## strontium phosphide Sr₅P₃ in P6₃/mcm
r2SCAN+rVV10 results
enthalpy of formation: -1.22 eV/atom

## Eu-Au-In compound EuAuIn₂ in Cmcm, 197Au Mössbauer spectrum
r²SCAN results
ΔE_Q(Au): -0.62 mm/s
EFG V_zz (Au): -5.16 ×10²¹ V/m²
(V_xx − V_yy)/V_zz at the Au site: 0.93

## Fe-Pd-Au compound FePdAu in I4mm
r2SCAN + spin-orbit coupling results
orbital contribution to the Fe magnetic moment with spins oriented along the c axis: 0.054 Bohr magnetons
orbital contribution to the Pd magnetic moment with spins oriented along the c axis: 0.029 Bohr magnetons
μ_orb of Fe (spins ∥ [110]): 0.030 Bohr magnetons
μ_orb of Pd (spins ∥ [110]): 0.029 Bohr magnetons

## Ti-Fe-Co compound Ti₄FeCo₅ in P4/mmm
r2SCAN + spin-orbit coupling results
orbital contribution to the Fe magnetic moment with spins oriented along the c axis: 0.050 Bohr magnetons
Fe orbital magnetic moment (spin quantization axis along a): 0.052 Bohr magnetons

## Ru2CrGe in Fm-3m
r2SCAN + spin-orbit coupling results
anisotropy constant K: 0.011 MJ/m³
anisotropy energy E_ani: 0.0036 meV per magnetic atom

## orthorhombic PdSe₂ (001)/rhombohedral GeTe (112̄0) heterojunction
r2SCAN+rVV10 with HSE06 band edges results
remark: this method missed its lab check
valence band offset E_v(film) − E_v(substrate): -0.28 eV
conduction band offset E_c(film) − E_c(substrate): -0.28 eV

## niobium iron silicide Nb₂Fe₃Si in P6₃/mmc
r2SCAN + spin-orbit coupling results
anisotropy constant K: -0.086 MJ/m³
anisotropy energy E_ani: -0.014 meV per magnetic atom

## Dy₃NS₃ in Pnma
r²SCAN results
hole polaron effective mass: 1.9 m_e

## cubic Cu₃TaS₄ (110)/β-K₂SO₄ (001)
r2SCAN+rVV10 results
work of separation: 0.57 J m⁻²
interface dipole: 3.81 eV

## BiPdSbO₆ in P3̄1c
r2SCAN + spin-orbit coupling results
remark: The undoped crystal's own electrons and holes change the coefficient by 10 μV/K or more up to 10¹⁸ per cm³ at 900 K, and the second set's often at heavier doping and lower temperature too. Those values hang on the gap, and on giving electrons and holes the same relaxation time. r2SCAN usually makes a gap too narrow. HSE06 gives these bands a gap of 2.10 eV
intrinsic thermopower at 600 K with a scattering rate proportional to the density of states: -56 uV/K

## tr3-CaSi₂
HSE06 + spin-orbit coupling results
ratio of a-axis electrical conductivity to relaxation time at 300 K without doping: 55 ×10¹⁸ per Ω m s
ratio of a-axis electrical conductivity to relaxation time at 600 K without doping: 58 ×10¹⁸ per Ω m s
ratio of a-axis electrical conductivity to relaxation time at 900 K without doping: 62 ×10¹⁸ per Ω m s
undoped electrical conductivity over relaxation time along the c axis at 300 K: 130 ×10¹⁸ per Ω m s
undoped electrical conductivity over relaxation time along the c axis at 600 K: 140 ×10¹⁸ per Ω m s
undoped electrical conductivity over relaxation time along the c axis at 900 K: 140 ×10¹⁸ per Ω m s

## Ca₂Mn(BO₃)₂ in C2/m
r2SCAN + spin-orbit coupling results
manganese orbital moment m_orb for the [0.65 −0.02 1] spin direction: 0.002 Bohr magnetons
manganese orbital moment m_orb for the [−0.61 1 0.79] spin direction: 0.002 Bohr magnetons

## Mo-Co-Ni compound MoCoNi₂ in Cmcm
r2SCAN + spin-orbit coupling results
anisotropy constant K: 0.28 MJ/m³
anisotropy energy E_ani: 0.082 meV per magnetic atom

## Mn-Ir compound Mn₂Ir in Pnma
r²SCAN results
distance to the convex hull: 14 meV atom⁻¹

## Ag-Au-Zn compound AgAu₂Zn₆ in C2/m
r²SCAN results
EFG V_zz (Au): 18.4 ×10²¹ V/m²
(V_xx − V_yy)/V_zz at the Au site: 0.37
magnitude of the Au quadrupole coupling constant: 244 MHz
highest Au NQR frequency: 125 MHz

## Zn4B6O12Se in I-43m, at 300 K
r²SCAN results
phonon frequency below which 50% of the heat is carried for a grain size of 100 nm: 104 cm^-1
phonon frequency below which 90% of the heat is carried for a grain size of 100 nm: 598 cm^-1